reaction Ti(CH3)(Cp)* → Ti(CH3)* + (Cp)* on Si-terminated TiSi(210) (axes b < c < a)
functional: rev-vdW-DF2
remark: the saddle has no imaginary mode on a rigid slab; DFT didn't follow the whole path
r(Ti···C) of the scissile bond in the transition structure: 3.98 Å
q_Bader(ads) at the TS: -0.15 e
zero-point energy correction to the forward activation energy: -0.03 eV

the reaction Ti(CH3NCH2)(N(CH3)2)* → Ti(N(CH3)2)* + CH3NCH2* on N/Ti-terminated TiN(100)
functional: rev-vdW-DF2
r(Ti···C) of the scissile bond in the transition structure: 3.26 Å
imaginary frequency of the transition state (magnitude, rigid slab): 70 cm⁻¹
q_Bader(ads) at the TS: -0.08 e
zero-point energy correction to the forward activation energy: -0.01 eV

reaction Ti(Cp)* → Ti* + (Cp)* on Si-terminated C54-TiSi2(111)
functional: rev-vdW-DF2
r(Ti···C) of the scissile bond in the transition structure: 2.70 Å
imaginary frequency of the transition state (magnitude, rigid slab): 57 cm⁻¹
q_Bader(ads) at the TS: 0.50 e
zero-point energy correction to the forward activation energy: -0.08 eV

reaction Ti(CH3NCH2)* → Ti* + CH3NCH2* on Al-terminated Al3Ti(110)
functional: rev-vdW-DF2
r(Ti···C) of the scissile bond in the transition structure: 3.27 Å
imaginary frequency of the transition state (magnitude, rigid slab): 29 cm⁻¹
q_Bader(ads) at the TS: -0.93 e
zero-point energy correction to the forward activation energy: -0.01 eV